Calculated properties

InGaZnO4 in the amorphous phase, In atom (bonded to 6 O; 3.23 Å from the defect) at an O vacancy holding one H (charge -1; as H on metal; the missing O was bonded to 2 Ga and 1 Zn; nearest metals In at 2.0 Å, In at 2.1 Å, In at 2.4 Å, Ga at 2.8 Å and Ga at 3.5 Å) by LAK on r2SCAN geometries (remark: such values missed their lab check, which had only other elements; a learned potential made the glass; it may ionize in a larger cell; metals trap two of the electrons, and in HSE06 such forms are almost never as stable as charge +1) => quadrupole coupling C_Q of ¹¹⁵In 168 MHz
amorphous In2O3, In atom (bonded to 5 O at 2.02 to 2.49 Å), defect-free, quenched sample 2 by r2SCAN with semicore states (remark: such values missed their lab check, which had only other elements; a learned potential made the glass) => quadrupole coupling C_Q of ¹¹⁵In -273 MHz
amorphous In-Ga-Zn oxide (In:Ga:Zn = 3:1:2), In atom (with a share of the trapped electrons; neighbours O at 2.08, 2.09, 2.14 and 2.14 Å; H at 1.98 Å; nearest metal Zn at 3.11 Å; 1.98 Å from the defect) at an O vacancy holding one H (charge -1; as H on metal; the missing O was bonded to 3 In and 1 Zn; nearest metals In at 1.7 Å, In at 2.1 Å, In at 2.5 Å, In at 2.7 Å and Zn at 3.7 Å) by r²SCAN (remark: such values missed their lab check, which had only other elements; a learned potential made the glass; it may ionize in a larger cell; metals trap two of the electrons, and in HSE06 such forms are almost never as stable as charge +1) => quadrupole coupling C_Q of ¹¹⁵In -135 MHz, field-gradient asymmetry η 0.49
a-InZnO (In:Zn = 1:1), In atom (bonded to 6 O; 2.50 Å from the defect) at interstitial H (charge +1; as a hydroxyl; nearest metals Zn at 2.4 Å, In at 2.5 Å, Zn at 2.6 Å, In at 2.6 Å and In at 2.7 Å) by LAK on r2SCAN geometries (remark: such values missed their lab check, which had only other elements; a learned potential made the glass) => quadrupole coupling C_Q of ¹¹⁵In 110 MHz
a-InGaO (In:Ga = 1:1), In atom (bonded to 7 O at 2.05 to 2.42 Å), no defects, quench #1 by LAK on r2SCAN geometries (remark: such values missed their lab check, which had only other elements; a learned potential made the glass) => quadrupole coupling C_Q of ¹¹⁵In -315 MHz
amorphous mixed oxide of indium, gallium and zinc in the atomic proportions 2:2:1, In atom (bonded to 6 O at 2.11 to 2.27 Å), no defects, quench #5 by r2SCAN with semicore states (remark: such values missed their lab check, which had only other elements; a learned potential made the glass) => quadrupole coupling C_Q of ¹¹⁵In -139 MHz
amorphous mixed oxide of indium, gallium and zinc in the atomic proportions 1:1:2, In atom (bonded to 5 O at 2.05 to 2.13 Å), no defects, quench #5 by r²SCAN (remark: such values missed their lab check, which had only other elements; a learned potential made the glass) => quadrupole coupling C_Q of ¹¹⁵In -188 MHz, field-gradient asymmetry η 0.49
amorphous In-Ga-Zn oxide (In:Ga:Zn = 2:1:2), In atom (bonded to 5 O; 2.68 Å from the defect) at interstitial H (charge -1; as H on metal; nearest metals Zn at 1.7 Å, Zn at 1.7 Å, In at 2.7 Å, In at 3.2 Å and Zn at 3.4 Å) by r²SCAN (remark: such values missed their lab check, which had only other elements; a learned potential made the glass; usually not the lowest form at this charge) => quadrupole coupling C_Q of ¹¹⁵In -189 MHz, field-gradient asymmetry η 0.16
a-InZnO (In:Zn = 1:3), In atom (bonded to 6 O; to 5 O without the defect; 3.85 Å from the defect) at an O vacancy holding one H (charge +1; as H on metal; the missing O was bonded to 1 In and 3 Zn; nearest metals Zn at 1.9 Å, Zn at 2.0 Å, In at 2.3 Å, Zn at 2.4 Å and Zn at 3.1 Å) by r²SCAN (remark: such values missed their lab check, which had only other elements; a learned potential made the glass) => quadrupole coupling C_Q of ¹¹⁵In 268 MHz, field-gradient asymmetry η 0.43
amorphous mixed oxide of indium, gallium and zinc in the atomic proportions 5:1:3, In atom (bonded to 6 O; 3.73 Å from the defect) at an O vacancy holding one H (charge +1; as H on metal; the missing O was bonded to 2 In, 1 Ga and 1 Zn; nearest metals In at 2.0 Å, In at 2.2 Å, Zn at 2.5 Å, Ga at 2.8 Å and Zn at 3.6 Å) by r²SCAN (remark: such values missed their lab check, which had only other elements; a learned potential made the glass; the structure isn't a minimum in HSE06) => quadrupole coupling C_Q of ¹¹⁵In 184 MHz, field-gradient asymmetry η 0.39
amorphous mixed oxide of indium, gallium and zinc in the atomic proportions 2:3:1, In atom (bonded to 6 O; 3.44 Å from the defect) at an O vacancy holding two H (charge 0; as two H on metals; the missing O was bonded to 2 In, 1 Ga and 1 Zn; nearest metals In at 1.8 Å, Ga at 2.1 Å, Zn at 2.4 Å, In at 2.4 Å and In at 3.4 Å) by LAK on r2SCAN geometries (remark: such values missed their lab check, which had only other elements; a learned potential made the glass) => quadrupole coupling C_Q of ¹¹⁵In 137 MHz
amorphous In-Ga-Zn oxide (In:Ga:Zn = 1:1:4), In atom (with a share of the trapped electrons; neighbours O at 2.15, 2.17, 2.27, 2.36 and 2.53 Å; nearest metal In at 2.90 Å; 3.18 Å from the defect) at interstitial H (charge -1; as a hydroxyl; nearest metals Zn at 2.2 Å, Zn at 2.7 Å, In at 2.7 Å, Zn at 2.7 Å and Zn at 2.8 Å) by HSE06 on r2SCAN geometries (remark: such values missed their lab check, which had only other elements; a learned potential made the glass; it may ionize in a larger cell; metals trap two of the electrons, and in HSE06 such forms are almost never as stable as charge +1) => quadrupole coupling C_Q of ¹¹⁵In -220 MHz, field-gradient asymmetry η 0.71